We ran r²SCAN+rVV10 on BaCaPdAl [R3m] and found that its bulk modulus B is 23 GPa.